First-principles data

Compound, Symmetry, Case, Theory, Computed energy band gap [eV]
HfZrTi2N4, #160, at 6 GPa, OFR2, 0.00
In2CS, #122, "ε_[110] = +3%, uniaxial", hybrid DFT (HSE06), 1.43